Ge4 Ni3(310) surface (C2/m, monoclinic), slab: large by DFT (r2SCAN) -> E_ads(H) from r2SCAN -0.13 eV, E_ads(O) from r2SCAN 0.19 eV, r²SCAN adsorption energy difference ΔE_H* − ΔE_O* -0.32 eV
LiVP2Se6 (C2) by DFT (r2SCAN) -> volume per atom 24 Å^3/atom
Cu7 Y2(11-29) surface (R-3m, rhombohedral) by DFT (r2SCAN) -> surface energy σ 1.4 J/m2
monoclinic Gd2O3 (C2/m) by DFT (r2SCAN) -> net magnetization 0.0 μB per atom
B1 Co1 Dy1 (P4/nmm, tetragonal) by r²SCAN+rVV10 -> formation energy from the elements -0.5 eV/atom
Ba1 Ge2 Pd1(001) surface (Pmmn, orthorhombic) by RPBE (remark: on (001), C next to Ba, H to Ba and Ge) -> RPBE energy barrier for dissociative chemisorption of CH4(g) 1.43 eV, RPBE transition-state energy for CH4 dissociation 1.43 eV, RPBE dissociative adsorption energy of CH4 (adjacent fragments) 1.15 eV
Cu1 Li3 O3 (P4_2/mnm, tetragonal) by DFT (r2SCAN) -> shear modulus G 38 GPa, elastic modulus (E) 98 GPa
V2SnC MAX phase, NM calculation by DFT (r2SCAN) -> density 7.15 g/cm^3, energy of cohesion 5.44 eV/atom, total DOS at the Fermi energy 0.617 per eV per atom